With r2SCAN, we obtain for S on O's site next to S on O's site in monoclinic HfO2 [P21/c] (remark: the host may rearrange around S_O–S_O(+8); S_O–S_O(+8) may not be converged; a level of S_O–S_O may be missing) a pairing energy (> 0 is attractive) for S_O[4+] + S_O[4+] -> (S_O-S_O)[8+] of -1.54 eV.
Calculations on a Mg dopant on a Ga site paired with a F dopant on an O site in β-Ga₂O₃ with HSE06 yield a pairing energy (> 0 is attractive) for Fermi level at the host's own trapped hole's level of 0.29 eV, a pairing energy (> 0 is attractive) for EF at midgap of 0.75 eV, a pairing energy (> 0 is attractive) for EF at the CBM of 0.75 eV and a pairing energy (> 0 is attractive) for neutral pair from neutral constituents of 4.14 eV.
With HSE06, we obtain for a Si-site vacancy paired with a Sc dopant on a Si site in 4H-SiC (remark: Sc_Si–v_Si(0) can rearrange into a lower defect; the host may rearrange around Sc_Si–v_Si(0); Sc_Si–v_Si can rearrange into a lower defect; v_Si can rearrange into a lower defect) a pairing energy (> 0 is attractive) for EF at the VBM of 0.94 eV and a pairing energy (> 0 is attractive) for neutral pair from neutral constituents of 0.94 eV.
Calculations on a La dopant on a Zr site paired with an Al dopant on a Si site in zircon-type ZrSiO₄ with r2SCAN yield a pairing energy (> 0 is attractive) for Al_Si[0] + La_Zr[1-] -> (Al_Si-La_Zr)[1-] of -0.04 eV and a pairing energy (> 0 is attractive) for Al_Si[1-] + La_Zr[1-] -> (Al_Si-La_Zr)[2-] of -0.42 eV.
Calculations on a silicon–germanium divacancy in zinc-blende Si₀.₅Ge₀.₅ [F-43m, no. 216] (chemically ordered alloy) with r2SCAN (remark: v_Ge–v_Si can rearrange into a lower defect; v_Ge(-1) can rearrange into a lower defect) yield a pairing energy (> 0 is attractive) for V_Ge[1-] + V_Si[1-] -> (V_Ge-V_Si)[2-] of 1.71 eV.
With HSE06, we obtain for a Na dopant on a Zn site paired with an Ag dopant on a Zn site in sphalerite (ZnS) (remark: the host may rearrange around Ag_Zn–Na_Zn(+1)) a pairing energy (> 0 is attractive) for EF at the VBM of 1.01 eV.
Calculations on Si on Zr's site next to Sr on Zr's site in monoclinic ZrO2 [P21/c] with PBE0 (remark: the host may rearrange around Si_Zr–Sr_Zr(0); the host may rearrange around Sr_Zr(0)) yield a pairing energy (> 0 is attractive) for Si_Zr[0] + Sr_Zr[0] -> (Si_Zr-Sr_Zr)[0] of 1.51 eV.
Calculations on a Sc-site vacancy paired with a Si dopant on a Sc site in cubic Sc₂O₃ with r2SCAN (remark: the host may rearrange around Si_Sc–v_Sc(+3); the host may rearrange around v_Sc(+2); a lower state of v_Sc(+2) may be missing) yield a pairing energy (> 0 is attractive) for Si_Sc[1+] + V_Sc[2+] -> (Si_Sc-V_Sc)[3+] of 0.83 eV.
With HSE06, we obtain for a Si dopant on a Hf site paired with a Sc dopant on a Hf site in monoclinic ordered Hf₀.₅Zr₀.₅O₂ [Pc, no. 7] (chemically ordered alloy) (remark: the host may rearrange around Sc_Hf–Si_Hf(+1)) a pairing energy (> 0 is attractive) for Sc_Hf[0] + Si_Hf[1+] -> (Sc_Hf-Si_Hf)[1+] of 0.13 eV.
Calculations on H at an interstitial site paired with an O-site vacancy in monoclinic InGaZnO₄ [P2/m, no. 10] (chemically ordered alloy) with PBE0 yield a pairing energy (> 0 is attractive) for V_O[0] + Hᵢ[1+] -> (V_O-Hᵢ)[1+] of 1.05 eV.
Calculations on a W dopant on an In site paired with a C dopant on an O site in bixbyite In₂O₃ [Ia-3, no. 206] with PBE0 (remark: C_O–W_In(+7) has rearranged away from the named sites; the host may rearrange around C_O–W_In(+7); C_O–W_In(+7) may not be converged; the host may rearrange around C_O(+4); a level of C_O–W_In may be missing) yield a pairing energy (> 0 is attractive) for C_O[4+] + W_In[3+] -> (C_O-W_In)[7+] of -3.87 eV.
With HSE06, we obtain for a P dopant on a N site paired with a Mn dopant on a Ga site in wurtzite GaN [P6₃mc, no. 186] a pairing energy (> 0 is attractive) for Mn_Ga[2+] + P_N[0] -> (Mn_Ga-P_N)[2+] of 0.89 eV, a pairing energy (> 0 is attractive) for Mn_Ga[1+] + P_N[0] -> (Mn_Ga-P_N)[1+] of 0.90 eV, a pairing energy (> 0 is attractive) for Mn_Ga[0] + P_N[0] -> (Mn_Ga-P_N)[0] of 0.69 eV and a pairing energy (> 0 is attractive) for Mn_Ga[1-] + P_N[0] -> (Mn_Ga-P_N)[1-] of -0.03 eV.
Calculations on Si on the N site paired with a C dopant on a N site in β-Si₃N₄ with HSE06 yield a pairing energy (> 0 is attractive) for C_N[1-] + Si_N[1+] -> (C_N-Si_N)[0] of 2.42 eV and a pairing energy (> 0 is attractive) for C_N[1-] + Si_N[1-] -> (C_N-Si_N)[2-] of -0.23 eV.
With HSE06, we obtain for a Sr dopant on a La site paired with a N dopant on an O site in hexagonal La₂O₃ (remark: the host may rearrange around N_O–Sr_La(+1); the host may rearrange around N_O(+2)) a pairing energy (> 0 is attractive) for N_O[2+] + Sr_La[1-] -> (N_O-Sr_La)[1+] of 0.46 eV.
With HSE06, we obtain for a substitutional Sb atom paired with a substitutional As atom in diamond cubic Si [Fd-3m, no. 227] a pairing energy (> 0 is attractive) for EF at the VBM of -0.56 eV, a pairing energy (> 0 is attractive) for EF at midgap of -0.56 eV, a pairing energy (> 0 is attractive) for EF at the CBM of 0.10 eV and a pairing energy (> 0 is attractive) for neutral pair from neutral constituents of 0.10 eV.
With r2SCAN, we obtain for Hf on Si's site next to Hf on Si's site in alpha-quartz SiO2 [P3221] a pairing energy (> 0 is attractive) for Hf_Si[0] + Hf_Si[0] -> (Hf_Si-Hf_Si)[0] of -0.24 eV and a pairing energy (> 0 is attractive) for Hf_Si[1-] + Hf_Si[0] -> (Hf_Si-Hf_Si)[1-] of 0.38 eV.
Calculations on a vacancy of Be next to a vacancy of Be in wurtzite BeO [P63mc] with HSE06 (remark: v_Be–v_Be(-3) may not be converged; v_Be–v_Be can rearrange into a lower defect) yield a pairing energy (> 0 is attractive) for V_Be[2-] + V_Be[1-] -> (V_Be-V_Be)[3-] of -0.43 eV.
With PBE0, we obtain for Ga on Al's site next to Mg on Al's site in θ-Al2O3 [C2/m] a pairing energy (> 0 is attractive) for Ga_Al[0] + Mg_Al[1+] -> (Ga_Al-Mg_Al)[1+] of -0.01 eV, a pairing energy (> 0 is attractive) for Ga_Al[0] + Mg_Al[0] -> (Ga_Al-Mg_Al)[0] of -0.01 eV and a pairing energy (> 0 is attractive) for Ga_Al[0] + Mg_Al[1-] -> (Ga_Al-Mg_Al)[1-] of -0.01 eV.